[ωB97M-V/SMD//B3LYP-D4] Si-C bond oxidation in Si(OSiH₃)₂(OH)-CH₃ (cluster model of a low-k organosilicate) by HO₂⁻, aqueous phase, with 3 extra water molecules treated explicitly, 1 mol L⁻¹ etchant, oxidation via a multistep mechanism (remark: this method missed its lab check; probably too high, as this functional overestimates saddles with a long O-O bond): gas-phase electronic part of the Gibbs energy barrier at 25 °C = 104.2 kJ/mol, continuum solvation part of the Gibbs energy barrier at 25 °C = 21.0 kJ/mol, zero-point part of the Gibbs energy barrier at 25 °C = -0.8 kJ/mol, thermal enthalpy part of the Gibbs energy barrier at 25 °C = -3.7 kJ/mol, entropic (-TΔS) part of the Gibbs energy barrier at 25 °C = 10.5 kJ/mol
[ωB97M-V/SMD//B3LYP-D4] aqueous-phase HF₂⁻ attack cleaving the Nb–N linkage of the NbO(OH)₂-NHNbO(OH)₂ cluster representing an oxidized niobium nitride surface, extra explicit waters: 3, etchant: 1 M, path: new group binds to the metal first (remark: this method missed its lab check; the vibrations don't confirm a saddle; the metal has fewer neighbors than in many solids, so may react far more easily than its film; the metal may hold too few waters; ωB97M-V's barriers on metals are below measured ones; forms with a further bridge, which can be much lower, were left out): gas-phase electronic part of the Gibbs energy barrier at 25 °C = 73.5 kJ/mol, continuum solvation part of the Gibbs energy barrier at 25 °C = -30.5 kJ/mol, zero-point part of the Gibbs energy barrier at 25 °C = -6.8 kJ/mol, thermal enthalpy part of the Gibbs energy barrier at 25 °C = 0.3 kJ/mol, entropic (-TΔS) part of the Gibbs energy barrier at 25 °C = -2.0 kJ/mol